DFT results

According to Stillinger-Weber (force field), ZnHg4SeTe4 (Imm2, orthorhombic) has a lowest optical phonon at the zone centre (negative if imaginary) of 29.75 cm⁻¹.
According to HSEsol, MoAu3 (R-3m) has a lowest optical phonon at the zone centre (negative if imaginary) of 40.94 cm⁻¹.
At the PET-OMat-S (machine-learned potential) level, Fe3MnNi12 (P4/mmm, tetragonal) shows a lowest optical phonon at the zone centre (negative if imaginary) of 87.74 cm⁻¹.
According to MACE-MPA-0 (machine-learned potential), YNiLi (Pmma, orthorhombic) (remark: doubtful: it relaxed to a cell whose proportions differ from the given one's by over 8%) has a lowest optical phonon at the zone centre (negative if imaginary) of 16.02 cm⁻¹.